First-principles data

* the gas-phase dissociation La(NH2)(NMe2)2⁻ → La(NH2)(NMe2)⁻ + NMe2: ωB97M-V//ωB97X-D3(BJ) (remark: not checked against measurements) dissociation energy D_0 3.09 eV
* gas-phase dissociation PhNMe2⁺ → Ph + NMe2⁺ (rearranged), parent molecule: N,N-dimethylaniline: ωB97M-V//ωB97X-D3(BJ) (remark: not checked against measurements) dissociation energy D_0 2.64 eV
* gas-phase dissociation Fe(acac)3⁻ → Fe(acac)2 + acac⁻, acac: acetylacetonato: ωB97M-V//ωB97X-D3(BJ) (remark: not checked against measurements) dissociation energy D_0 1.34 eV
* separation of Cr(C₆H₆)⁺ into Cr⁺ and C₆H₆ fragments in vacuum: ωB97M-V//ωB97X-D3(BJ) (remark: not checked against measurements) dissociation energy D_0 1.80 eV
* gas-phase dissociation LaCl3(NMe3)⁺ (in loosely held pieces) → LaCl3⁺ + NMe3: ωB97M-V//ωB97X-D3(BJ) (remark: not checked against measurements) dissociation energy D_0 3.07 eV
* gas-phase dissociation Co(SiH3)(CO)3⁻ (rearranged) → Co(CO)3⁻ + SiH3: ωB97M-V//ωB97X-D3(BJ) (remark: not checked against measurements; the double hybrid and the other functionals disagree) dissociation energy D_0 2.78 eV
* the gas-phase dissociation SbCl2(NHtBu)⁺ → SbCl2 + NHtBu⁺ (rearranged): ωB97M-V//ωB97X-D3(BJ) (remark: not checked against measurements; the ion is at best metastable) dissociation energy D_0 -0.78 eV
* gas-phase dissociation ZrCl3(hmds)⁻ → ZrCl3⁻ + hmds, hmds: bis(trimethylsilyl)amido: ωB97M-V//ωB97X-D3(BJ) (remark: not checked against measurements; a ground state's spin is unsure) dissociation energy D_0 4.58 eV
* gas-phase dissociation SeCl(OSiMe3)⁻ → Se(OSiMe3) + Cl⁻: ωB97M-V//ωB97X-D3(BJ) (remark: not checked against measurements) dissociation energy D_0 0.87 eV
* gas-phase dissociation Hf(NMe2)3(OSiH3)⁺ → Hf(NMe2)3⁺ + SiH3O: ωB97M-V//ωB97X-D3(BJ) (remark: not checked against measurements) dissociation energy D_0 4.25 eV
* gas-phase dissociation BCl(NMe2)⁺ → BCl + NMe2⁺ (rearranged): ωB97M-V//ωB97X-D3(BJ) (remark: not checked against measurements) dissociation energy D_0 3.04 eV
* the gas-phase dissociation GeF(hmds)⁻ → Ge(hmds) + F⁻, hmds: bis(trimethylsilyl)amido: ωB97M-V//ωB97X-D3(BJ) (remark: not checked against measurements) dissociation energy D_0 2.89 eV